First-principles data

bare (111)-oriented iridium surface, surface Ir atom (bonded to H and 9 Ir, and to Ge of the adsorbate; 0.1 Å above the adsorbate-free surface's top heavy atom; one of 3 alike) beside reacted GeH4 (split into GeH (on Ir) and 3 × H (on Ir)), coverage 0.98 per nm² | r2SCAN ΔSCF on r2SCAN+rVV10 geometries (remark: its lab check passed, but had no case like this; other products may be lower) | Ir 4f7/2 BE (vs. E_F, one-point calibration to experiment): 60.49 eV | Ir 4f7/2 BE shift from the substrate signal: -0.32 eV | initial-state component of the Ir 4f7/2 binding energy shift with respect to the substrate line: -0.45 eV | final-state contribution to the Ir 4f7/2 core-level shift relative to the substrate peak: 0.13 eV